CaSc2Se4 (P2/m) was studied in strained cells' levels (r2SCAN, without spin-orbit coupling), where its deformation potential constant E1 for electrons equals 2.5 eV.
BrGeSi (P-3m1) (temperature: 300, bands: hse06, carriers: electrons, doping: 19) was studied in strained cells' levels (r2SCAN, without spin-orbit coupling), where its deformation potential constant E1 for electrons equals 6.4 eV.